DFT results

Pb3SeTe2 (100) surface [Pmmn], 8.9 Å thick / GGA-PBEsol / electron affinity (EA) 3.92 eV
WMoS4, Vac(Mo)^0 in a sheet, 24-atom simulation cell / r²SCAN / electron affinity (EA) 5.68 eV
Sc3AuO6 (100) surface [P-1], 12.7 Å thick / LDA / electron affinity (EA) 4.01 eV
YWN3 (010) surface [Pmc21], 5.9 Å thick / LDA / electron affinity (EA) 4.18 eV
Ga2AlN3 [C2221], (110) surface, 12.7 Å film / mBEEF / electron affinity (EA) 5.65 eV
Rb2PdF3Br (110) surface [Amm2], 5.4 Å thick / vdW-DF-C09 (remark: doubtful: the cells may differ in a second way, such as a distortion that only some of them made, so their differences needn't come from the stated change) / electron affinity (EA) 3.57 eV
Mg2ZnO3 (100) surface [P4/nmm], 9.0 Å thick / HSE / electron affinity (EA) 2.90 eV
FrZnBi (11-20) surface [P-6m2], 4.7 Å thick / optPBE-vdW / electron affinity (EA) 2.55 eV